interstitial hydrogen near the SiO2/Si(110) heterointerface, depth of 4.4 Å in amorphous SiO2 from interface 1, 1 O neighbor(s) in charge state +1, 1 Si neighbor(s) in charge state -1 by hybrid DFT (HSE06) (remark: one site in one model; its rebonding leaves an atom further out short of a bond; its depth differs with its charge; this method missed its lab check; includes rebonding) → ΔQ between the relaxed geometries of charge states +1 and -1 8.8 amu^½ Å
amorphous In-Zn oxide (In:Zn = 5:1), In atom (bonded to 6 O; 2.80 Å from the defect) at interstitial H (charge -1; as a hydroxyl; nearest metals In at 2.6 Å, In at 2.8 Å, In at 2.8 Å, In at 2.8 Å and In at 2.8 Å) by DFT (r2SCAN) (remark: such values missed their lab check, which had only other elements; a learned potential made the glass; it may ionize in a larger cell; metals trap two of the electrons, and in HSE06 such forms are almost never as stable as charge +1; includes a lasting rearrangement of the glass) → indium-115 quadrupolar coupling C_Q 228 MHz, electric field gradient asymmetry parameter 0.33